Calculated properties

Q: What does r²SCAN give for Ca4GeTe2S3 (space group C2) (-2.4% uniaxial strain along [100])?
A: The mean atomic volume is 26.4 Å³ per atom.

Q: What does r²SCAN give for Y5N3O3 (space group Pmm2)?
A: The me* is 0.49 mₑ.

Task: estimate the GGA-PBEsol result for Nb2Mn3Mo (space group R-3m).
Answer: transverse sound velocity vt of the polycrystalline aggregate 2.906 km/s and Debye temperature from elastic constants 404.8 K

Q: What does LDA give for cobalt distannide (CoSn2) (space group I4/mcm) (+1% axial strain in the [100] direction)?
A: The electronic DOS in a window of about ±0.2 eV centered on the Fermi energy is 0.531 states/eV per atom.

Q: What does rVV10 give for FeRh4ZnCd2 (space group P4/mmm) (remark: not the ground state)?
A: The lowest zone-center optical phonon frequency (negative if imaginary) is 44.87 cm^-1.

Q: What does r²SCAN give for WMo2Ni2 intermetallic (space group I4mm) (-0.8% axial strain in the [001] direction)?
A: The electronic DOS in a window of about ±0.2 eV centered on the Fermi energy is 0.313 states/eV per atom, the strain energy per atom is 1.100 meV atom⁻¹ and the tension-positive uniaxial stress is -3.238 GPa.

Q: What does r²SCAN give for Cr5Ge (space group Cmmm) (on the lattice of Cr5Si)?
A: The theoretical Eg is 0.00 eV.

Q: What does HSE06 give for EuAgSeF (space group P4/nmm)?
A: The largest atomic spin magnetic moment is 6.714 μ_B.

Task: estimate the PET-OMat-S (machine-learned potential) result for Mn2AlZn intermetallic (space group P4/mmm).
Answer: formation enthalpy -0.10 eV atom⁻¹

Q: What does r2SCAN-L give for BaAg2GeSSe3 (space group Cm)?
A: The formation enthalpy is -0.83 eV atom⁻¹.

Q: What does PET-OMat-S (machine-learned potential) give for Si2CO6 (space group C2) (+1.5% (001) biaxial strain)?
A: The mean atomic volume is 10.9 Å³ per atom.

Q: What does GGA-PBEsol give for the magnesium cadmium mercury selenide MgCdHg2Se4 (space group R3m)?
A: The mean atomic volume is 28.1 Å³ per atom.